## KTlTe₂ (potassium thallium telluride) (I4/mcm)
PBEsol results
calculated electronic band gap: 0.0 eV

## intermetallic EuCa₂Zn₂ (Cmmm)
PBEsol+U results
mean atomic volume: 30 A^3/atom